Calculations on Hf3Sn (space group Cmcm, No. 63) with r2SCAN+rVV10 yield a calculated band gap of 0.00 eV.
With HSE, we obtain for Tb3GaTe2 (space group Immm, No. 71) (remark: 4f levels left out) a calculated band gap of 0.00 eV.
With DD-r2SCANH with spin-orbit coupling, we obtain for BaPb(BO3)2 (space group R-3) a calculated band gap of 4.86 eV.
With r2SCANh, we obtain for CaMg7Hg8O16 (space group C2/m, No. 12) a calculated band gap of 3.18 eV.
Calculations on FeIr8 (space group I4/mmm, No. 139) with r²SCAN yield a calculated band gap of 0.00 eV.
Calculations on BaSi(PO4)2 (space group C2/m) with r²SCAN yield a calculated band gap of 6.22 eV.
With DD-r2SCANH with spin-orbit coupling, we obtain for ordered Sr0.5Ca0.5O2 (space group P4/mmm, No. 123) a calculated band gap of 6.52 eV.
With r2SCANh, we obtain for Hg3BeSe4 (space group I-42m) a calculated band gap of 0.79 eV.
Calculations on Ba4In2Te2Se5 (space group P4/mbm) with DD-r2SCANH with spin-orbit coupling yield a calculated band gap of 2.90 eV.
Calculations on Y2Ti3O9 (space group Pnma) with HSEsol yield a calculated band gap of 4.27 eV.
With HSE, we obtain for Ba3La4O9 (space group Cc, No. 9) a calculated band gap of 5.09 eV.
With r2SCANh, we obtain for Ba8Sr8ThTi15O48 (space group Imm2, No. 44) a calculated band gap of 3.13 eV.